First-principles data

[DFT-PBEsol] Ag3Cu4 [Cm, #8], (010) surface, 6.9 Å thick film: WF = 4.33 eV
[DFT-HSE06] Na2MgCoF6 [R3, #146]: ρ_calc = 3.390 g/cm^3, mean nearest-neighbour distance = 2.050 angstrom, a = 5.470 angstrom, lattice constant c = 13.79 angstrom, mean nearest-neighbour (NN) distance of sodium for a coordination number of 3 = 2.272 angstrom
[DFT-r2SCAN] VWCr2 [P4/mmm, #123], neutral vacancy on the vanadium sublattice (v_V), 32 atoms/cell: N(E) within ~0.4 eV of EF = 0.781 states/eV per atom
[DFT-r2SCAN] FeNi4Zn3 [P4/mmm, #123], Pt-for-Ni substitution (Pt_Ni) (next to 4 Ni and 8 Zn), with 12.5% platinum: N(E) within ~0.4 eV of EF = 0.479 states/eV per atom, spin polarization near the Fermi level = -34.90 %, net spin magnetic moment per cell = 7.624 μ_B, largest on-site spin moment = 3.046 μ_B
[SevenNet-l3i5 (machine-learned potential)] V8Cr [I4/mmm, #139]: lowest ω_opt(Γ) (< 0 if imaginary) = 110.3 cm-1
[DFT-PBEsol] CuC4N2H4Cl2, Hg-for-Cu substitution (Hg_Cu) in a sheet, 1 out of 4 (remark: doubtful: the cells may be in different spin or electronic states, so their differences needn't come from the stated change): conduction band minimum below the vacuum level = 4.96 eV
[DFT-HSE06] Ru2Ni5Ge2Si2 [P3m1, #156]: N(E) within ~0.4 eV of EF = 0.304 states/eV per atom
[PET-OMat-S (machine-learned potential)] Ag6Al [R-3, #148], (0001) surface, 11.6 Å thick film: γ_surf = 0.79 J/m2
[PET-OMat-S (machine-learned potential)] Ga2S2Te [I41md, #109], Ag-for-Ga substitution (Ag_Ga), 1 out of 12: substitution energy = 2.13 eV
[DFT-PBEsol] KHI2 [I4/mcm, #140]: formation energy per atom = -0.92 eV atom⁻¹
[DFT-PBEsol] MoCr2 [Fd-3m], W substituting for Cr, 1 in 16: substitution energy = 0.57 eV
[DFT-r2SCAN] CaZrCu2 [P4/mmm, #123], neutral Cu-on-Zr antisite (Cu_Zr), 32-atom simulation cell, with respect to the elemental phases: E_form = 1.04 eV